Crystal & Symmetry & Method & Volume per atom [Å3/atom] \\
\hline
HfNb3Si4 & Pm & DFT-PBEsol & 15.5 \\